Simulation summary

* ordered ZnSe0.5S0.5 (I-42d), (102) surface plane: r2SCAN γ_surf 0.5 J m⁻²
* ZnCu16Ca7S16 (C2), (100) surface plane: r2SCAN γ_surf 0.7 J m⁻²
* Al2Co3B2 (Cmmm), (010) surface plane: r2SCAN γ_surf 1.9 J m⁻²
* Ir5FeMg2B2 (P4/mbm), (110) surface plane: r2SCAN γ_surf 2.2 J m⁻²
* ordered GeSe0.75S0.25 (P-1), (001) surface plane: r2SCAN+D4 γ_surf 0.2 J m⁻²
* Ti5ZrN6 (C2/m), (10-1) surface plane: r2SCAN γ_surf 1.5 J m⁻²
* Ba2ZnSi2O7 (C2/c), (010) surface: r2SCAN γ_surf 0.8 J m⁻²
* Mg8Cd7SnTe4Se12 (P1), (210) surface: r2SCAN γ_surf 0.4 J m⁻²